Computed values

[HSE06 with spin–orbit coupling] AlAs0.6875Sb0.3125/AlAs0.3125Sb0.6875 on InP(001): electron barrier from the first layer into the second = 0.119 eV, hole barrier from the first layer into the second = -0.318 eV, calculated first layer's gap = 1.523 eV, calculated second layer's gap = 1.324 eV
[dielectric-dependent PBE0] Ge7Sn channel with an a-Ta2Zr2O9 dielectric (remark: a learned potential made the glass; this method failed its lab check): calculated insulator gap = 5.552 eV
[r2SCAN with HSE06 band edges] ScGa2 on ZnTe(001) (remark: this method failed its lab check): electron barrier = 1.05 eV, hole barrier = 0.91 eV
[r2SCAN+rVV10] ScPt3(111) [Pm-3m]/Ba5Ta4O15(0001) [P-3m1] (remark: this method failed a lab check: work of separation): work of separation = 1.14 J/m²
[r2SCAN with hybrid band edges] Ge channel with an a-Ti0.7Ga0.3O1.85 dielectric (remark: a learned potential made the glass; this method failed its lab check): electron barrier = 1.194 eV, hole barrier = 3.208 eV
[hybrid DFT (HSE06)] CuAlS2(110) [I-42d] deposited on CuGaS2(110) [I-42d]: valence offset (film less substrate) = -0.24 eV
[hybrid DFT (HSE06)] GaAs in F-43m: calculated band gap with spin-orbit coupling = 1.34 eV; vs observed: band gap = 1.43 eV (sphalerite, at Γ)
[r2SCAN+rVV10] Ba2NF(10-14) [R-3m]/Cu2ZnSnSe4(001) [I-4]: work of separation = 1.63 J/m², shortest distance across = 1.93 Å, interface dipole = -3.42 eV
[r2SCAN+rVV10] V(110) [Im-3m]/LaPb3(110) [Pm-3m]: work of separation = 2.30 J/m², shortest distance across = 2.70 Å, contact potential = 0.98 eV
[DFT (r2SCAN)] interface between crystalline Ta3Re and a-Al2O3 (remark: a learned potential made the glass; this method failed its lab check): effective work function = 3.810 eV
[r2SCAN+rVV10] RhSi(110) [P213]/CoAl(110) [Pm-3m]: work of separation = 3.69 J/m², shortest distance across = 2.13 Å, contact potential = 0.18 eV
[dielectric-dependent PBE0] Si channel with an a-Sn0.6Zn0.4O1.6 dielectric (remark: a learned potential made the glass; this method failed its lab check): calculated insulator gap = 2.995 eV
[r2SCAN+rVV10] LaOBr(001) [P4/nmm]/Ir(100) [Fm-3m] (remark: an idealized interface; this method failed its lab check): inverse interface capacitance with relaxed ions = -0.5 m²/F, added equivalent oxide thickness with relaxed ions = -0.2 Å
[r2SCAN+rVV10 with HSE06 band edges] CaZn2P2(0001) [P-3m1] deposited on MgWO4(010) [P2/c]: valence offset (film less substrate) = 4.04 eV, conduction offset (film less substrate) = 0.72 eV
[DFT (r2SCAN)] CoSi2(001)/Si(001) interface with a half-monolayer of Co and interstitial H, impurity sheet density 1.69×10¹⁴ cm⁻² (remark: an idealized interface; this method failed its lab check): shift of the electron barrier (doped less clean) = -0.04 eV
[a dielectric-dependent hybrid with spin–orbit coupling] Sr0.5Pb0.5HfO3/SrHfO3 interface, strained to Sr0.5Pb0.5HfO3 (001) (remark: this method failed a lab check: barrier for electrons): electron barrier from the first layer into the second = 0.953 eV
[r2SCAN+rVV10] TiO2(001) (brookite type) with a Pb(001) overlayer (remark: this method failed a lab check: a work of adhesion's change between two substrates): work of separation = 0.45 J/m², work of adhesion (at most twice the metal's surface energy) = 0.45 J/m², contact angle = 92 degrees
[r2SCAN+rVV10] Ta-ended 211 MAX-structured Ta2AlC(0001) with an Ir(111) overlayer: spacing = 2.27 Å
[DFT (r2SCAN)] interstitial F at the Al0.5Ga0.5As/GaAs(001) interface, impurity sheet density 1.56×10¹⁴ cm⁻²: energy relative to the main interface site (as an interstitial, in the interior of GaAs) = 0.85 eV, energy relative to the main interface site (as an interstitial, in the interface) = 0.00 eV, energy relative to the main interface site (as an interstitial, in the interior of Al0.5Ga0.5As) = 0.06 eV
[r2SCAN+rVV10] SrF2(111) [Fm-3m]/TiN(100) [Fm-3m] (remark: this method missed its lab check): static permittivity of the film's bulk crystal along the normal = 6.49, electronic permittivity of the film's bulk crystal along the normal = 2.18
[r2SCAN+rVV10] Imm2 Cu2GeTe3(010) on P41212 TeO2(101) (remark: this method failed a lab check: work of separation): work of separation = 0.28 J/m²
[DFT (r2SCAN)] BaGe on an α-Ga2O3(0001) substrate: interface energy = -1.92 J/m²
[r2SCAN+rVV10] BaTe3(001) [P-421m]/NdS2(100) [P21/c]: work of separation = 0.32 J/m², shortest distance across = 3.41 Å, interface dipole = -0.47 eV
[r2SCAN+rVV10] LiZn(111) [Fd-3m]/PbTiO3(100) [P4mm] (remark: this method failed a lab check: work of separation): work of separation = 1.63 J/m²